When Cu6SeS5 (space group No. 8) is calculated with rSCAN, the D(E) averaged from about 0.4 eV below to about 0.4 eV above EF is 0.338 states/eV per atom.
When Zr2Si6C5Ge3 (space group No. 156) is calculated with PBE, the D(E) averaged from about 0.4 eV below to about 0.4 eV above EF is 0.249 states/eV per atom.
We ran PBE on Ru2SnPb3O9 (space group No. 123) (remark: doubtful: the average over energy may be far from the value at the Fermi level itself, and can even change the other way) and found that its D(E) averaged from about 0.4 eV below to about 0.4 eV above EF is 0.355 states/eV per atom and its spin polarization near the Fermi level is -18.60 %.
When NbTaCN (space group No. 8) is calculated with LAK, the D(E) averaged from about 0.4 eV below to about 0.4 eV above EF is 0.389 states/eV per atom.
We ran PBE+U on Li4NbCu3O8 (space group C2/m) and found that its D(E) averaged from about 0.4 eV below to about 0.4 eV above EF is 0.174 states/eV per atom, its spin polarization near the Fermi level is 2.33 % and its maximum local spin moment is 0.800 μ_B.
We ran PBE on Co3FeO8 (space group No. 148) and found that its D(E) averaged from about 0.4 eV below to about 0.4 eV above EF is 0.666 states/eV per atom, its spin polarization near the Fermi level is 10.07 % and its maximum local spin moment is 1.243 μ_B.
When WCoSi (space group Pnma) (on the lattice of WPdSi) is calculated with PBE, the D(E) averaged from about 0.4 eV below to about 0.4 eV above EF is 0.762 states/eV per atom.
When AlCo2Ta (space group No. 123) (no spin) is calculated with PBEsol, the D(E) averaged from about 0.4 eV below to about 0.4 eV above EF is 0.934 states/eV per atom and the total energy with respect to the ferromagnetically initialised solution is -5.90 meV per Co atom.
When AlInMn4B4 (space group No. 65) (no spin) is calculated with AM05, the D(E) averaged from about 0.4 eV below to about 0.4 eV above EF is 0.712 states/eV per atom.
When SbB7N8 (space group No. 35) is calculated with LDA, the D(E) averaged from about 0.4 eV below to about 0.4 eV above EF is 0.184 states/eV per atom.
We ran PBEsol on CsHfF3 (space group Pm-3m) and found that its D(E) averaged from about 0.4 eV below to about 0.4 eV above EF is 0.813 states/eV per atom, its elastic stiffness coefficient c11 is 129.5 GPa, its elastic stiffness coefficient c12 is 42.99 GPa and its elastic stiffness coefficient c44 is -14.43 GPa.
We ran PBEsol on ThReB4 (space group Cmmm) (+1% biaxial strain in the (001) plane) and found that its D(E) averaged from about 0.4 eV below to about 0.4 eV above EF is 0.300 states/eV per atom, its energy difference ΔE with respect to the unstrained lattice is 3.615 meV atom⁻¹ and its mean in-plane stress σ∥ (positive = tensile) is 5.085 GPa.
We ran PBEsol on GaPdLiF6 (space group No. 163) and found that its D(E) averaged from about 0.4 eV below to about 0.4 eV above EF is 0.556 states/eV per atom.
When D023 MnPd3 (space group I4/mmm) (spins alternating (001) planes) is calculated with PBE (remark: doubtful), the D(E) averaged from about 0.4 eV below to about 0.4 eV above EF is 0.739 states/eV per atom.
When NbMo3Se8 (space group No. 25) is calculated with GFN1-xTB (tight binding), the D(E) averaged from about 0.4 eV below to about 0.4 eV above EF is 0.319 states/eV per atom, the G_Hill is 20.69 GPa, the E_VRH is 54.06 GPa and the Hill-averaged Poisson ratio is 0.306.
We ran LDA on ReMoS2Se2 (space group No. 8) (-2.4% uniaxial strain along [010], other dimensions held) (remark: doubtful: the cells may differ in a second way, such as a distortion that only some of them made, so their differences needn't come from the stated change) and found that its D(E) averaged from about 0.4 eV below to about 0.4 eV above EF is 0.396 states/eV per atom.
When Cu2AsBr (space group P3m1) is calculated with PBEsol+D3, the D(E) averaged from about 0.4 eV below to about 0.4 eV above EF is 0.409 states/eV per atom.
When Mn5Si3-type Zr5Si3 (space group P63/mcm) is calculated with LAK, the D(E) averaged from about 0.4 eV below to about 0.4 eV above EF is 0.445 states/eV per atom.
We ran r²SCAN on MnAgF3 (space group No. 221) (remark: not the ground state; doubtful) and found that its D(E) averaged from about 0.4 eV below to about 0.4 eV above EF is 0.188 states/eV per atom.
We ran PBEsol on Si7C3Ge4 (space group No. 44) (at 10 GPa) and found that its D(E) averaged from about 0.4 eV below to about 0.4 eV above EF is 0.136 states/eV per atom.
We ran PBEsol on Zr6CB5 (space group No. 12) and found that its D(E) averaged from about 0.4 eV below to about 0.4 eV above EF is 0.486 states/eV per atom.
We ran PBEsol on Ni2CoMn (space group No. 47) (-1.6% uniaxial strain along [100]) and found that its D(E) averaged from about 0.4 eV below to about 0.4 eV above EF is 1.284 states/eV per atom, its maximum local spin moment is 2.798 μ_B, its energy difference ΔE with respect to the unstrained lattice is 2.615 meV atom⁻¹ and its uniaxial stress (tension positive) is -4.890 GPa.
When MoW2NbSi8 (space group No. 65) (-3% biaxial strain in the (100) plane) is calculated with PBEsol (remark: doubtful: the average over energy may be far from the value at the Fermi level itself, and can even change the other way), the D(E) averaged from about 0.4 eV below to about 0.4 eV above EF is 0.218 states/eV per atom.
When AlCo8Ta3 (space group No. 12) (at 4.5 GPa) is calculated with PBEsol, the D(E) averaged from about 0.4 eV below to about 0.4 eV above EF is 0.614 states/eV per atom.
When Ge5C7 (space group No. 156) (at 4 GPa) is calculated with rVV10, the D(E) averaged from about 0.4 eV below to about 0.4 eV above EF is 0.148 states/eV per atom.
When Ni2CoTiSi8 (space group No. 65) is calculated with revPBE, the D(E) averaged from about 0.4 eV below to about 0.4 eV above EF is 0.375 states/eV per atom.
We ran PBE on HfTi3AlN3 (space group P-6m2) (-1% uniaxial strain along [11-20]) and found that its D(E) averaged from about 0.4 eV below to about 0.4 eV above EF is 0.274 states/eV per atom.
When TaNbC2 (space group P-6) (-3% biaxial strain in the (10-10) plane) is calculated with PBEsol, the D(E) averaged from about 0.4 eV below to about 0.4 eV above EF is 0.573 states/eV per atom, the energy difference ΔE with respect to the unstrained lattice is 21.06 meV atom⁻¹ and the mean in-plane stress σ∥ (positive = tensile) is -8.757 GPa.
When Ta5NbN6 (space group R3) (at 3 GPa) is calculated with PBEsol, the D(E) averaged from about 0.4 eV below to about 0.4 eV above EF is 0.252 states/eV per atom.
When TiZr5N6 (space group No. 47) (-3% biaxial strain in the (001) plane) is calculated with rSCAN, the D(E) averaged from about 0.4 eV below to about 0.4 eV above EF is 0.329 states/eV per atom.
When Al2FeLa3O9 (space group No. 123) is calculated with PW91, the D(E) averaged from about 0.4 eV below to about 0.4 eV above EF is 0.185 states/eV per atom and the spin polarization near the Fermi level is -59.72 %.
When La4Ni3O10 (space group I4/mmm) (+0.5% uniaxial strain along [001]) is calculated with PBEsol, the D(E) averaged from about 0.4 eV below to about 0.4 eV above EF is 0.234 states/eV per atom, the spin polarization near the Fermi level is -9.19 %, the energy difference ΔE with respect to the unstrained lattice is 0.223 meV atom⁻¹ and the uniaxial stress (tension positive) is 1.063 GPa.